When a C atom (in a molecule with no bond to the surface; bonded to 3 H and C; one of 6 alike) of intact adsorbed SiH2(NHtBu)2 on α-cristobalite SiO2(101) with 4.9 single silanols per nm² (coverage 0.61 per nm²) is calculated with HSE06 ΔSCF on r2SCAN+rVV10 geometries (remark: its lab check passed, but had no case like this), the C 1s core ionization energy (relative to the vacuum level of the surface with no adsorbate, calibrated using one experimental peak) is 290.42 eV.